Simulation summary

formula; case; theory; remark; result
Ru(C6H6)(CHD)-based thermal ALD of Ru on a Ru(0001) substrate with O2 as the counter-reactant; doses: 10 Pa for 2 s then 100 Pa for 10 s, with 5 s purges, chd: 1,3-cyclohexadiene; a mean-field microkinetic model on optB88-vdW//rev-vdW-DF2 (worse than guessing on published processes); "this model missed its lab check; depends on steps whose barriers are unknown; the model has no sink for the precursor's carbon, so any that stays limits growth; self-limited growth, with solid RuO2 favoured"; net number of Ru atoms deposited per unit area per cycle at 300 °C 3.1 atoms/nm²
thermal ALD of RuSi on Ru/Si-terminated CsCl-type RuSi(110) from RuCp2, then SiCl4, then H2; doses: 10 Pa for 2 s then 100 Pa for 10 s then 100 Pa for 10 s, with 5 s purges; a mean-field microkinetic model on rev-vdW-DF2 (worse than guessing on published processes); "this model missed its lab check; growth from the precursor alone may be false; the model has no sink for the precursor's carbon, so any that stays limits growth; no growth of RuSi, with solid SiC favoured; that may be false, as this functional puts deposition too far uphill"; "net number of Ru atoms deposited per unit area per cycle at 200 °C 0.00 atoms/nm²; net number of Si atoms deposited per unit area per cycle at 200 °C 0.00 atoms/nm²"